{"compound": "In2GaSb3", "space_group": "I-4m2", "system": "(100) surface, 9.2 Å film", "method": "LDA", "EA [eV]": 4.3}
{"compound": "Ba2PCl", "space_group": "R-3m", "system": "(11-20) surface, 6.9 Å film", "method": "HSE06@PBE", "EA [eV]": 2.1}
{"compound": "Si2GeP3", "system": "sheet", "method": "PBE", "EA [eV]": 4.0}
{"compound": "orthorhombic indium monosulfide", "system": "(0 0 1) slab, 7.9 Å slab", "method": "PBEsol", "EA [eV]": 4.3}
{"compound": "orthorhombic mercury zinc telluride Hg2ZnTe3", "space_group": "Imm2, #44", "system": "(0 1 0) slab, 13.7 Å slab", "method": "HSE06", "EA [eV]": 4.3}
{"compound": "SnGeSe2", "system": "sheet", "method": "r2SCAN", "remark": "doubtful", "EA [eV]": 3.1}
{"compound": "trigonal Cd2SeTe", "space_group": "P3m1, #156", "system": "(11-20) slab, 8.9 Å slab", "method": "LDA", "EA [eV]": 4.1}
{"compound": "1T-hafnium diselenide", "space_group": "P-3m1, #164", "system": "sheet, 5 monolayers", "method": "LDA", "EA [eV]": 5.4}
{"compound": "monoclinic Li4GeSiS6", "space_group": "Cm, #8", "system": "(0 1 0) slab, 11.8 Å slab", "method": "PBE", "EA [eV]": 3.6}
{"compound": "clausthalite (lead selenide)", "system": "(0 0 1) slab, 18.3 Å slab", "method": "PBE", "EA [eV]": 3.6, "measured": "PbSe (Fm-3m): electron affinity 4.2 eV"}
{"compound": "wurtzite indium antimonide", "system": "(11-20) slab, 9.2 Å slab", "method": "WC", "EA [eV]": 3.6, "measured": "InSb (cubic, F-43m): electron affinity 4.59 eV"}
{"compound": "rhombohedral magnesium cadmium telluride MgCdTe2", "space_group": "R3m, #160", "system": "(11-20) slab, 4.6 Å slab", "method": "PBE+D4", "EA [eV]": 3.2}
{"compound": "rhombohedral Zn5SeTe4", "space_group": "R3m, #160", "system": "(11-20) slab, 8.5 Å slab", "method": "r2SCAN", "EA [eV]": 3.3}
{"compound": "tetragonal BSbO4", "space_group": "I-4, #82", "system": "(1 0 0) slab, 12.0 Å slab", "method": "LDA", "EA [eV]": 4.4}
{"compound": "monoclinic hafnium titanium sulfide HfTiS4", "space_group": "P2/m, #10", "system": "sheet, 3 monolayers", "method": "HSE06", "EA [eV]": 5.5}
{"compound": "rhombohedral Pb2SSe", "space_group": "R-3m, #166", "system": "(11-20) slab, 8.5 Å slab", "method": "WC", "EA [eV]": 3.5}